Q: What does LAK + Landauer transport give for the fcc iridium (111) junction containing 3.5 hydrogen atoms per square nanometre at the interface (written bottom/top, close-packed rows ∥, the two leads aligned with each other) (remark: the same calculation in r2SCAN missed its lab check on sharp joins of pure metals; an idealized interface)?
A: The RA product is 0.163 fΩ m², the average reflection probability R is 23.3 % and the Landauer conductance per unit area is 1.427 ×10¹⁵ S/m².

Q: What does PBEsol + Landauer transport give for the (31-43) twin boundary in WC-type WC (remark: the same calculation in r2SCAN missed its lab check on pure metals' clean boundaries)?
A: The RA product is 9.06 fΩ m², the average reflection probability R is 73.5 % and the Landauer conductance per unit area is 0.08113 ×10¹⁵ S/m².

Q: What does r2SCAN + Landauer transport give for the Σ19 (32-50) twin boundary in WC-type TaN (remark: this method missed its lab check on pure metals' clean boundaries; a lower structure may exist; sensitive to the cell, as the crystal has few channels)?
A: The RA product is 979 fΩ m², the average reflection probability R is 97.1 % and the Landauer conductance per unit area is 0.0009918 ×10¹⁵ S/m².

Task: estimate the PBEsol with spin–orbit coupling + Landauer transport result for the Σ59 (7-13)[11-2] symmetric tilt grain boundary in rock-salt HfN (remark: the same calculation in r2SCAN missed its lab check on pure metals' clean boundaries).
Answer: RA product 1.65 fΩ m², average reflection probability R 64.3 % and Landauer conductance per unit area 0.3903 ×10¹⁵ S/m²

Q: What does r2SCAN + Landauer transport give for the fcc Rh(111) / Ti-terminated C49 TiSi2(010) junction (bottom-to-top order, 12:6 surface-cell match, maximum strain 1.8%, 14° twist between close-packed rows of successive crystals) (remark: this method missed its lab check on sharp joins of pure metals; an idealized interface)?
A: The RA product is 7.47 fΩ m², the mean electron reflection probability for incidence from the lower Rh is 95.5 %, the average reflection probability of electrons arriving from the overlying TiSi2 is 53.8 % and the Landauer conductance per unit area is 0.09996 ×10¹⁵ S/m².

Task: estimate the PBEsol + Landauer transport result for the Σ7 (41-50)[0001] symmetric tilt grain boundary in hcp Zr (remark: the same calculation in r2SCAN missed its lab check; may include another fault beside the boundary; a lower structure may exist; may depend on the cell's size; the boundary changed form in its last relaxation).
Answer: RA product 2.48 fΩ m², average reflection probability R 56.0 % and Landauer conductance per unit area 0.2253 ×10¹⁵ S/m²